B3 C4 Lu4 (P-1, #2) was studied in r2SCAN meta-GGA, where its interband ε2 (3 eV) equals 8.5 and its interband ε2 (5 eV) equals 6.0.